Computed values

ZnTe (space group F-43m), Al on Zn's site, charge +1, Td symmetry by RPBE at r2SCAN's lattice => mean Al–Te distance over 4 neighbors of the defect Al atom in a 64-site cell with one k-point 2.642 angstrom